[r2SCAN+rVV10] SiH₂Cl₂ on F/H-terminated GaN(101̄0) (one F atop every surface Ga, one H atop every surface N), coverage 1.01 per nm², reacted: split into SiH2FCl (with F from the surface, unbound) and Cl (on Ga), 1 Si-Cl bond opened (remark: not checked against measurements; other products may be lower): reactive adsorption energy from the gas (negative if exothermic) = -1.36 eV